Compound & Space group & Functional & Result \\
\hline
Sc$_3$ZrB$_8$ & P6/mmm & r²SCAN & unscreened plasma energy of the conduction electrons 4.62 eV; smallest principal Drude plasma energy ħω_p 3.87 eV; energy of the lowest-lying plasmon 1.50 eV; width of the transparency window above the plasmon 0.00 eV; percentage of solar radiation absorbed by an opaque slab 50 %; light transmittance τ$_v$ of a 10 nm layer 36 % \\
La(SO$_4$)Br & C2/m & r²SCAN & energy above hull (E$_{hull}$) 25 meV/atom; cohesive energy per atom 5.11 eV/atom; ρ$_{calc}$ 4.32 g/cm³ \\
Ba2Zn3Ga4Sn & P-4m2 & r²SCAN & Re ε$_r$ at 633 nm wavelength 2.6; imaginary relative permittivity (2nk) at 633 nm 23 \\
Tl$_2$CdInCl$_5$ & Immm & r2SCAN+rVV10 & m$_e$* 0.63 m_e \\
Ca$_2$Au$_3$P & Pmm2 & r²SCAN & density of states at the Fermi level with spin-orbit coupling 0.36 per eV per atom \\
CdPaPuO6 & P42nm & r2SCAN+U & nearest-neighbour Pu–O distance 2.13 Å; nearest-neighbour Pa–O distance 2.16 Å; nearest-neighbour Cd–O distance 2.29 Å \\
Zr$_2$CuAs & Amm2 & r²SCAN & interband ε$_2$ at 3 eV 14; interband ε$_2$ at 5 eV 10 \\
C10H12S4 & P-1 & r2SCAN+rVV10 & mean Bader charge on carbon atoms -0.12 e; mean Bader charge on hydrogen atoms 0.04 e; mean Bader charge on sulfur atoms 0.17 e \\
K$_2$ZrH$_6$ & Ama2 & r²SCAN & dE_g/dP -15.1 meV/GPa; theoretical ∂E$_g$/∂(ln V) 0.52 eV; theoretical dE_g^dir/d ln V 0.68 eV; B 34.3 GPa \\
ZnGa$_2$Br$_8$ & C2/m & r2SCAN+rVV10 & energy above hull (E$_{hull}$) 11 meV/atom; cohesive energy per atom 2.71 eV/atom; ρ$_{calc}$ 4.24 g/cm³ \\
Cr$_3$H$_9$S$_2$O$_{15}$ & P1 & r2SCAN+U+rVV10 & n(Cr 3d) per atom summed over filled states 4.0; centre of gravity of the occupied Cr 3d states with respect to the top of the valence band -2.20 eV; n(H 1s) per atom summed over filled states 0.3; centre of gravity of the occupied H 1s states with respect to the top of the valence band -7.47 eV; n(S 3p) per atom summed over filled states 1.2; centre of gravity of the occupied S 3p states with respect to the top of the valence band -7.46 eV \\
Rb5LiSb2 & P63/mmc & r2SCAN+rVV10 & m$_e$* 0.20 m_e \\
YIrBN & P4/nmm & r²SCAN & interband ε$_2$ at 3 eV 8.9; interband ε$_2$ at 5 eV 7.7 \\
AuZr$_4$N$_3$ & P6$_3$/mmc & r²SCAN & n(Au 5d) per atom summed over filled states 9.5; mean energy of the filled gold 5d states measured from the Fermi level -4.75 eV; n(Zr 4d) per atom summed over filled states 2.6; mean energy of the filled zirconium 4d states measured from the Fermi level -3.51 eV; n(N 2p) per atom summed over filled states 4.1; mean energy of the filled nitrogen 2p states measured from the Fermi level -5.28 eV \\
Y$_2$CuGa$_2$ & C2/m & r²SCAN & interband ε$_2$ at 3 eV 8.8; interband ε$_2$ at 5 eV 9.0 \\
Cu$_2$As$_2$O$_7$ & C2/m & r²SCAN & n-type DOS effective mass 3.7 m_e; electron effective density of states (Nc) at room temperature 1.8e+20 cm^-3; energy separation to the next conduction band of the same spin 1.42 eV; m$_h$* 2.5 m_e; DOS effective mass m*$_{DOS}$ (holes) 4.8 m_e; effective density of states for holes at room temperature 2.7e+20 cm^-3 \\
CsSbCl4 & C2/m & r2SCAN+rVV10 & theoretical minimum direct band gap 4.02 eV; theoretical E$_g$ (with SOC) 3.63 eV \\
C$_{16}$H$_{14}$O$_6$ & Pba2 & HSE06 & theoretical minimum direct band gap 3.43 eV; theoretical E$_g$ (with SOC) 3.43 eV \\
Sc4Te4Se & C2/m & r2SCAN+rVV10 & interband ε$_2$ at 3 eV 7.1; interband ε$_2$ at 5 eV 7.1 \\
La$_2$AuAl$_6$Ge$_4$ & R$\bar{3}$m & r²SCAN & Re ε$_r$ at 633 nm wavelength 8.9; imaginary relative permittivity (2nk) at 633 nm 18 \\
BaAg$_2$GaS$_4$ & I222 & r²SCAN & unscreened plasma energy of the conduction electrons 1.96 eV; smallest principal Drude plasma energy ħω_p 1.75 eV; energy of the lowest-lying plasmon 14.16 eV; percentage of solar radiation absorbed by an opaque slab 79 %; light transmittance τ$_v$ of a 10 nm layer 83 %; hyperbolic bandwidth 0.00 eV \\
YNi$_2$Al$_2$ & P4/nmm & r²SCAN & average Bader volume per Y atom 15.3 Å³; average Bader volume per Ni atom 23.4 Å³; average Bader volume per Al atom 9.5 Å³ \\
MnAsSe & Pmn21 & r²SCAN & nearest-neighbour As–Se distance 2.43 Å; nearest-neighbour Mn–As distance 2.58 Å \\
TaPCl$_{10}$ & P$\bar{1}$ & r2SCAN+rVV10 & V/N 26 Å^3/atom \\
K$_2$PuO$_4$ & I4/mmm & r2SCAN shifted to the HSE06 gap & long-wavelength limit of the optical refractive index n$_∞$ 1.91; optical dielectric constant 3.64; refractive index n (λ = 589 nm) 1.97; optical birefringence (λ → ∞) 0.003; birefringence at 589 nm 0.028; photon energy hν at the 1 per micron onset of direct absorption 3.90 eV \\
C6H6Br2 & P3221 & r2SCAN+rVV10 & n(C 2p) per atom summed over filled states 3.1; n(H 1s) per atom summed over filled states 0.7; centre of gravity of the occupied H 1s states with respect to the top of the valence band -5.11 eV; n(Br 4p) per atom summed over filled states 5.0; centre of gravity of the occupied Br 4p states with respect to the top of the valence band -1.99 eV \\
Ca$_3$Ga$_3$SbSi$_2$O$_{14}$ & P321 & r²SCAN & nearest-neighbour Si–O distance 1.60 Å; nearest-neighbour Ga–O distance 1.83 Å; nearest-neighbour Sb–O distance 1.98 Å; nearest-neighbour Ca–O distance 2.37 Å \\
HgI$_2$Cl & P1 & r2SCAN + SOC & valence-band spin splitting 83 meV; valence-band linear Rashba/Dresselhaus spin-splitting coefficient 0.41 eV Å; conduction band spin-splitting energy 60 meV \\
CaAg$_4$Ga & F$\bar{4}$3m & r²SCAN & 450 nm reflectance 65 %; 550 nm reflectance 74 %; 633 nm reflectance 71 %; 650 nm reflectance 71 % \\
BaIn$_2$Bi$_2$ & P6$_3$/mmc & r2SCAN+rVV10 & N(E$_F$) 0.008 per eV per atom \\
Rb3Co(CN)6 & P21/c & r2SCAN + SOC & valence-band spin splitting 0.00 meV; valence-band linear Rashba/Dresselhaus spin-splitting coefficient 0.00 eV Å; conduction band spin-splitting energy 0.00 meV; spin-splitting parameter α of the conduction band 0.00 eV Å \\
C$_{14}$H$_{16}$O$_8$S & P2$_1$ & HSE06 & theoretical bandgap energy 5.0 eV \\